Computed values

| formula | space group | system | method | remark | result |
|---|---|---|---|---|---|
| tetragonal WCaO4 | - | - | LC-ωPBE+SOC | - | theoretical minimum direct energy gap 11.35 eV |
| L12 Au3Pt | - | - | HSE06 | without LO-TO splitting | top zone-centre optical mode 154 cm^-1 |
| ordered Mg0.5Hg0.5Se0.75S0.25 | Pm | - | PBEsol | - | Voigt–Reuss–Hill shear modulus 14.86 GPa; polycrystalline Young's modulus (Hill) 40.62 GPa; highest Γ-point phonon frequency of the simulation cell 331.8 cm^-1; mixing energy relative to MgHgSe2 and MgHgS2 in the Pmn21 structure 14.78 meV/atom; polycrystalline Poisson's ratio ν (Hill average) 0.366; longitudinal sound velocity vl (polycrystalline) 3.543 km/s |
| ordered Hg0.4Zn0.6S0.2Se0.8 | R3m | biaxially strained by +1.2% in the (11-20) plane | r2SCAN | - | cell parameter a 4.127 Å; lattice constant c 51.35 Å; theoretical density 6.288 g/cm^3; avg. NN distance rNN 2.485 Å; shortest S–neighbor distance in the first coordination shell 2.329 Å; longest S–neighbour distance in the first coordination sphere 2.567 Å |
| Bi2MgS6 | C2/m | - | MS0 | - | average electron effective mass 0.50 m_0 |
| NiLaSi2 | R3m | in the SrNiSi2 lattice | r2SCAN+rVV10 | - | average DOS within approximately ±0.2 eV of the Fermi level 0.479 states/eV per atom; mean carrier speed at the Fermi energy 4.088 10⁵ m/s |
| PtSSe | P-3m1 | - | r2SCAN | doubtful: it includes the strain energy of another functional's geometry | heat of formation -0.44 eV/atom |
| TiLa2PbO6 | R-3 | - | PBEsol | - | mean atomic volume 14.7 Å^3/atom |
| Cu3Rh | I4/mmm | - | HSE06 | - | average DOS within approximately ±0.2 eV of the Fermi level 0.253 states/eV per atom; mean carrier speed at the Fermi energy 2.944 10⁵ m/s |
| SnPb2Cl6 | R-3m | - | LDA | - | elastic stiffness c13 20.97 GPa; elastic stiffness c33 22.12 GPa; elastic stiffness c44 12.96 GPa; polycrystalline Poisson's ratio ν (Hill average) 0.330 |
| GeSi2 | I-4m2 | -2% biaxial strain in the (001) plane | SCAN | - | theoretical minimum direct energy gap 0.906 eV |
| Al4AuRh3 | P4/mmm | - | r2SCAN | - | average DOS within approximately ±0.2 eV of the Fermi level 0.248 states/eV per atom |